1. Si–Si bond-breaking reaction between water and SiF₃-Si(GeH₃)₃ (a cluster representing SiGe) under aqueous conditions, 3 further explicit waters, in pure water, associative path: ωB97M-V/SMD//B3LYP-D4 (remark: this method missed its lab check) Gibbs energy of the reactant complex relative to the separated reactants (25 °C) 24.8 kJ/mol, Gibbs energy of the first transition state relative to the separated reactants (Si-O forms and H transfer, 25 °C) 53.3 kJ/mol, Gibbs energy of the first intermediate relative to the separated reactants (adduct, 25 °C) 18.5 kJ/mol, Gibbs energy of the second transition state relative to the separated reactants (Si-Si breaks, 25 °C) 78.0 kJ/mol, Gibbs energy of the second intermediate relative to the separated reactants (with the bond broken and a new group on the center, 25 °C) 72.8 kJ/mol, Gibbs energy of the product complex relative to the separated reactants (25 °C) -78.8 kJ/mol
2. the aqueous oxidation of the Cd-Se bond of Cd(OH)(H2O)2-SeH (a cluster model of CdSe) by H2O2, 3 further explicit waters, etchant at 1 mol/L, multistep oxidation: PBE0-D3(BJ)/SMD//B3LYP-D4 (remark: this method missed its lab check; includes the metal's uptake of water; the metal may hold too few waters) Gibbs energy of the reactant complex relative to the separated reactants (25 °C) -10.2 kJ/mol, Gibbs energy of the first transition state relative to the separated reactants (Cd-O forms and 2 H transfers, 25 °C) 3.8 kJ/mol, Gibbs energy of the intermediate relative to the separated reactants (with the bond whole and a new group other than water on the metal, 25 °C) -6.8 kJ/mol, Gibbs energy of the second transition state relative to the separated reactants (Se-O forms, Cd-Se breaks, O-O breaks and H transfer, 25 °C) 92.8 kJ/mol, Gibbs energy of the product complex relative to the separated reactants (25 °C) -130.8 kJ/mol
3. TaO(OH)₂–OTaO(OH)₂ + H2O (aqueous Ta–O cleavage, Ta₂O₅ cluster model), 1 further explicit water, in pure water, hydrolysis: ωB97M-V/C-PCM//B3LYP-D4 (remark: this method missed its lab check; includes the metal's uptake of water; the metal may hold too few waters; forms with a further bridge, which can be much lower, were left out) Gibbs energy of the reactant complex relative to the separated reactants (25 °C) -67.0 kJ/mol, Gibbs energy of the product complex relative to the separated reactants (25 °C) 24.3 kJ/mol
4. aqueous reaction of the HF₂⁻ ion with In(OH)₂(H₂O)–OSi(OH)₃ (a molecular model of indium silicate) to cleave the In–O linkage, 3 further explicit waters, etchant at 1 mol/L, a path on which the metal first binds the new group: ωB97M-V/SMD//B3LYP-D4 (remark: this method missed its lab check; includes the metal's uptake of water; the metal may hold too few waters; forms with a further bridge, which can be much lower, were left out) Gibbs energy of the reactant complex relative to the separated reactants (25 °C) -50.4 kJ/mol, Gibbs energy of the first transition state relative to the separated reactants (In-F forms, 25 °C) -28.7 kJ/mol, Gibbs energy of the first intermediate relative to the separated reactants (with the bond whole and a new group other than water on the metal, 25 °C) -64.7 kJ/mol, Gibbs energy of the second transition state relative to the separated reactants (In-F forms, 25 °C) -39.4 kJ/mol, Gibbs energy of the second intermediate relative to the separated reactants (with the bond whole and a new group other than water on the metal, 25 °C) -68.6 kJ/mol, Gibbs energy of the third transition state relative to the separated reactants (2 H transfers, 25 °C) -44.5 kJ/mol
5. Si(GeH₃)(OH)₂–GeH₃ + H2O (aqueous Si–Ge cleavage, SiGe cluster model), 2 further explicit waters, in pure water, associative path: PBE0-D3(BJ)/SMD//B3LYP-D4 (remark: this method missed its lab check) Gibbs energy of the reactant complex relative to the separated reactants (25 °C) 4.6 kJ/mol, Gibbs energy of the first transition state relative to the separated reactants (Si-O forms, 25 °C) 57.1 kJ/mol, Gibbs energy of the first intermediate relative to the separated reactants (adduct, 25 °C) 53.6 kJ/mol, Gibbs energy of the second transition state relative to the separated reactants (Si-Ge breaks, 25 °C) 73.8 kJ/mol, Gibbs energy of the second intermediate relative to the separated reactants (with the bond broken and a new group on the center, 25 °C) 68.5 kJ/mol, Gibbs energy of the third transition state relative to the separated reactants (H transfer, 25 °C) 73.1 kJ/mol
6. H₂SO₄ attack on a MoO₂(OH)-OMoO₂OH cluster representing MoO₃ with Mo–O bond rupture in aqueous medium, 3 further explicit waters, etchant at 1 mol/L, its parts already together, a path on which the metal first binds the new group: PBE0-D3(BJ)/SMD//B3LYP-D4 (remark: this method missed its lab check; includes the metal's uptake of water; the metal may hold too few waters; forms with a further bridge, which can be much lower, were left out) Gibbs energy of the reactant complex relative to the separated reactants (25 °C) 4.7 kJ/mol, Gibbs energy of the first intermediate relative to the separated reactants (with the bond whole and a new group other than water on the metal, 25 °C) 15.4 kJ/mol, Gibbs energy of the second transition state relative to the separated reactants (H transfer, 25 °C) 39.9 kJ/mol, Gibbs energy of the second intermediate relative to the separated reactants (with the bond whole and a new group other than water on the metal, 25 °C) 26.2 kJ/mol, Gibbs energy of the third transition state relative to the separated reactants (Mo-O breaks, 25 °C) 53.6 kJ/mol
7. acid hydrolysis of the Si–O bond in the SiO₂ cluster model Si(OH)F₂-OSiH₃ by aqueous H₃O⁺, no further explicit waters, etchant at 1 mol/L, associative path: r2SCAN-D4/SMD//B3LYP-D4 (remark: this method missed its lab check; with so few waters the separated reactants lie too high, so the etchant seems too reactive) Gibbs energy of the reactant complex relative to the separated reactants (25 °C) 8.2 kJ/mol, Gibbs energy of the first transition state relative to the separated reactants (Si-O forms and H transfer, 25 °C) 96.8 kJ/mol, Gibbs energy of the intermediate relative to the separated reactants (adduct, 25 °C) 60.6 kJ/mol, Gibbs energy of the second transition state relative to the separated reactants (Si-O breaks and H transfer, 25 °C) 90.4 kJ/mol, Gibbs energy of the product complex relative to the separated reactants (25 °C) 46.0 kJ/mol
8. H₃PO₄-assisted hydrolysis of the Si-O bond of SiF₃-OH in aqueous solution, 3 further explicit waters, etchant at 1 mol/L, associative path: PBE0-D3(BJ)/SMD//B3LYP-D4 (remark: this method missed its lab check) Gibbs energy of the reactant complex relative to the separated reactants (25 °C) 2.0 kJ/mol, Gibbs energy of the first transition state relative to the separated reactants (Si-O forms, 25 °C) 36.6 kJ/mol, Gibbs energy of the first intermediate relative to the separated reactants (adduct, 25 °C) 14.8 kJ/mol, Gibbs energy of the second transition state relative to the separated reactants (2 H transfers, 25 °C) 15.5 kJ/mol, Gibbs energy of the second intermediate relative to the separated reactants (adduct, 25 °C) 6.2 kJ/mol, Gibbs energy of the third intermediate relative to the separated reactants (adduct, 25 °C) 14.5 kJ/mol